First-principles data

[r2SCAN meta-GGA] In3S8TiY3 (space group R-3m): lattice parameter a = 7.746 angstrom, length of lattice vector c = 22.24 angstrom
[r2SCAN meta-GGA] AuBi2Y (space group P4/mmm), neutral Au antisite on the Bi site (AuBi), 32-atom cell, chemical potentials of the pure elements: E_f = -0.33 eV
[HISS] CaGePt (space group Imm2), Al-for-Pt substitution (AlPt), on 1 of 8 sublattice sites: mean density of states in a window of roughly ±0.4 eV centred on E_F = 0.217 states/eV per atom
[DFT (PBEsol)] KOTl(010) (space group C2/m), slab thickness = 5.4 Å: E_surf = 0.39 J/m²
[HSE06 hybrid DFT] BiOPSr4 (space group I4mm), Sb-for-Bi substitution (SbBi), on 1 of 5 sublattice sites: calculated largest gap near E_F = 1.708 eV, calculated occupied-unoccupied gap = 1.708 eV
[HISS] Pb3S2Se4Sn3 (space group P-3m1) (remark: doubtful: the gap is so narrow that the bands may be inverted): orientationally averaged effective hole mass (harmonic average) = 0.104 m_0
[BEEF-vdW] KNa2VSe4 (space group I-42m): calculated bandgap energy = 0.97 eV
[r2SCAN meta-GGA] Al2Ir3Mn (space group P-3m1), Hg-for-Al substitution (HgAl), on 1 of 12 sublattice sites: lattice parameter a = 4.273 angstrom, length of lattice vector c = 5.246 angstrom, doped-site bond distance d_avg, averaged over the 8 nearest neighbours = 2.720 angstrom, per-atom volume change ΔV/V_0 = 1.689 %
[rVV10] Ag2I6Tc (space group R-3), neutral missing Ag atom (VAg), simulation box of 36 atoms: mean density of states in a window of roughly ±0.4 eV centred on E_F = 0.922 states/eV per atom
[DFT (PBEsol)] Sn4Ti6Zr (space group C2/m), Al-for-Sn substitution (AlSn) (12-fold site), on 1 of 12 sublattice sites: energy of substitution = 0.72 eV
[HSE06 hybrid DFT] AgCu8Se6 (space group R-3), Te substituting for Se, 1 in 12: mean density of states in a window of roughly ±0.4 eV centred on E_F = 0.398 states/eV per atom
[r2SCAN+SOC] Ba3Ir4In4 (space group I-42m), neutral Ir vacancy, 33-atom cell, from the pure elements (remark: doubtful: it includes the strain energy of another functional's geometry): E_f = 0.99 eV
[LDA+SOC] sudovikovite (platinum diselenide), 2D sheet, 4L: mean density of states in a window of roughly ±0.2 eV centred on E_F = 0.255 states/eV per atom
[HSE06 hybrid DFT] LaNa2S2SbTe2 (space group P2/m): isotropic shear modulus μ (Hill approximation) = 20.57 GPa, modulus of elasticity (Hill average) = 51.13 GPa, Poisson's ratio ν_H in the Hill approximation = 0.243, v_L (polycrystal) = 3.693 km s⁻¹, polycrystalline transverse sound velocity = 2.152 km s⁻¹, Debye temperature from elastic constants = 230.7 K
[DFT (PBEsol)] CaO4Ti2 (space group Cmcm), Ag-for-Ca substitution (AgCa), on 1 of 6 sublattice sites: mean density of states in a window of roughly ±0.4 eV centred on E_F = 0.401 states/eV per atom
[DFT-LDA] MoS6Se2Ta3 (space group Imm2), N-for-S substitution (NS) (site 2 of 3), on 1 of 12 sublattice sites (remark: doubtful: it includes the strain energy of another functional's geometry): energy of substitution = 0.77 eV
[DFT (PBEsol)] La3Sn3Y2 (space group P63/mcm), Cd-for-Sn substitution (CdSn), on 1 of 12 sublattice sites: mean density of states in a window of roughly ±0.4 eV centred on E_F = 1.081 states/eV per atom
[DFT-LDA] KNaS (space group P4/nmm), neutral K antisite on the Na site (KNa), 24-atom cell, chemical potentials of the pure elements (remark: doubtful: it includes the strain energy of another functional's geometry): E_f = 0.27 eV
[PBE0] ordered Ge0.2Si0.8O2 (space group Cm), F-for-O substitution (FO) (site 3 of 7), on 1 of 20 sublattice sites: calculated largest gap near E_F = 3.973 eV, calculated occupied-unoccupied gap = 2.159 eV, M_tot per cell = 1 μ_B, largest on-site spin moment = 0.186 μ_B
[DFT (PBEsol)] MgHfAs2 (space group R3m): elastic stiffness constant C13 = 58.80 GPa, elastic stiffness constant C33 = 124.7 GPa, elastic stiffness constant C44 = 14.53 GPa, Poisson's ratio ν_H in the Hill approximation = 0.348, v_L (polycrystal) = 4.074 km s⁻¹, polycrystalline transverse sound velocity = 1.964 km s⁻¹
[r2SCAN meta-GGA] IrPdSr4(001) (space group C2/c), slab thickness = 12.8 Å: E_surf = 0.40 J/m²
[HSE06 hybrid DFT] Al7Ti3(110) (space group C2/m), slab thickness = 3.7 Å: mean density of states in a window of roughly ±0.2 eV centred on E_F = 0.265 states/eV per atom
[HSE06 hybrid DFT] CrNbCN (space group R3m), neutral Nb-on-Cr antisite, 28-atom cell, from the pure elements (remark: doubtful: it includes the strain energy of another functional's geometry): E_f = -0.41 eV
[DFT (PBEsol)] Cl5CsKNi (space group Imm2) (remark: doubtful: the cell and its end members may not have kept one structure): ΔH_mix relative to K2NiCl5 (I4mm) and Cs2NiCl5 (I4mm) = 9.594 meV atom⁻¹